DFT results

| Crystal | Symmetry | Case | Theory | Remark | top zone-centre optical mode [cm^-1] |
|---|---|---|---|---|---|
| trigonal Sc2YN3 | #164 | - | SevenNet-l3i5 (machine-learned potential) | without LO-TO splitting | 614 |
| tetragonal K2TaNbO6 | #123 | - | GGA-PBE | without LO-TO splitting | 786 |
| trigonal ZrSSe | #156 | under uniaxial strain of -2.4% in the [11-20] direction | PBE+D3(BJ) | without LO-TO splitting | 316 |
| L10 NiCu | - | -2.4% (001) biaxial strain | EAM (force field) | without LO-TO splitting | 278 |